First-principles data

monoclinic Au$_{3}$SnP$_{7}$ [P2$_{1}$/m] / r2SCAN / electron effective mass m*: 0.28 m₀
monoclinic C$_{19}$H$_{15}$ClN$_{4}$O [Cc] / r2SCAN+rVV10 / electron effective mass m*: 5.60 m₀
Ba2AgBiO6 [C2/m] / r2SCAN / electron effective mass m*: 1.30 m₀
monoclinic K$_{2}$LaPuS$_{4}$ [P2/m] / r2SCAN+rVV10 / electron effective mass m*: 8.80 m₀
rhombohedral LiBaB$_{9}$O$_{15}$ [R3c] / r2SCAN / electron effective mass m*: 0.64 m₀
C8H23Cl2N3V [Cc] / r2SCAN+rVV10 / electron effective mass m*: 26.00 m₀
HfMo2O8 [P-31c] / r2SCAN+rVV10 / electron effective mass m*: 1.10 m₀
KDP-type monoammonium arsenate / r2SCAN / electron effective mass m*: 0.52 m₀
orthorhombic Cs$_{2}$AgBr$_{3}$Cl [Amm2] / r2SCAN+rVV10 / electron effective mass m*: 7.40 m₀
tetragonal potassium tetracyanothallate(III) [I4$_{1}$/a] / r2SCAN / electron effective mass m*: 3.80 m₀
tetragonal TlBaNpS$_{4}$ [I4mm] / r2SCAN+rVV10 / electron effective mass m*: 4.80 m₀
cubic CaCd$_{3}$O$_{4}$ [Pm$\bar{3}$m] / r2SCAN / electron effective mass m*: 0.18 m₀